First-principles data

Calculations on Ba2LaNbO6 in C2/m, no. 12 (+2% strain along [100], no Poisson relaxation) with LC-ωPBE yield a min. optical phonon freq. at Γ (imag. as negative) of 10.14 1/cm. Calculations on SrHOBr in P6_3mc, no. 186 with vdW-DF2 yield a Θ_D (elastic) of 228.7 K. Calculations on Sr4Cd4SiGe3 in I4mm, no. 107 (fixed Ca4Cd4SiGe3 cell) with LDA yield a calculated bandgap of 0.00 eV. With r²SCAN, we obtain for Y5SbAs4 in Immm, no. 71 a calculated density of 5.588 g/cc, an avg. NN distance r_NN of 2.915 Å, a unit-cell edge length a of 4.162 Å, a unit-cell parameter b of 5.918 Å, a c-axis length of 20.90 Å and a mean distance d_avg of the 6 nearest atoms from the Y site of 2.953 Å. With r²SCAN, we obtain for As4SiS8 in F-43m, no. 216 an atomic volume of 22.2 Å^3/atom. With r²SCAN, we obtain for BaNiRhP2 in I-4m2, no. 119 a formation enthalpy of -0.95 eV per atom. With LDA, we obtain for Li2ThGeSe2S2 in P2/m, no. 10 a transverse acoustic velocity v_T in polycrystalline form of 2.227 km/s and a Θ_D (elastic) of 267.7 K. With PBEsol, we obtain for Hg4SiGe3Te4 in P3m1, no. 156 (ε_biax = -2.25% in the (0001) plane, all other strains zero) (remark: without LO-TO splitting) an ω_max(Γ) of 240 1/cm. Calculations on RbIBr2 in P6_3/mmc, no. 194 with HSE06 yield a conduction-band effective mass of 0.76 mₑ. With PBEsol, we obtain for RbAgTl2BrCl3 in Pm, no. 6 a formation enthalpy of -1.06 eV per atom. With PBEsol, we obtain for NaKInGaF6 in F-43m, no. 216 ([001], [110] shear strain component = +1.5%) a min. optical phonon freq. at Γ (imag. as negative) of -27.15 1/cm. With SevenNet-l3i5 (machine-learned potential), we obtain for HgZnGe2Bi4 in I-4, no. 82 an atomic volume of 35.2 Å^3/atom.